DFT results

interstitial H near the interface of orthorhombic Hf0.5Zr0.5O2(100) on amorphous Al2O3, 2.5 Å into the amorphous Al2O3 from interface 2, bonded to 1 O at charge +1, bonded to 2 Al at charge -1
functional: DFT-HSE06
remark: one site in one model; this method missed its lab check
effective Hubbard correlation energy U of the defect at charge 0: -4.25 eV

gas-phase dissociative ionization e⁻ + Mg(OH)(OiPr) → Mg(OH)⁺ + OiPr + 2 e⁻
functional: CCSD(T)//ωB97X-D3(BJ)
remark: not checked against measurements
thermodynamic energy threshold E_thr at 0 K: 11.64 eV

GaF3(01-12) at its fivefold site, reaction Ga(hfac)* + F* + Hhfac(g) → Ga(hfac)2* + HF(g) at a top Ga atom (originally bonded to 5 F), 2.01 nm² cell
functional: ωB97M-V//r2SCAN+rVV10
remark: not checked against measurements; a state may be metastable
reaction energy for uptake of the ligand: 0.52 eV

the reaction cyclo[CCHCHCHCHCH]* → cyclo[CCCHCHCHCH]* + H* on Ir(211)
functional: r2SCAN+rVV10//rev-vdW-DF2
remark: the same calculation in rev-vdW-DF2 missed its lab check
Ea from the adsorbed reactant: 1.05 eV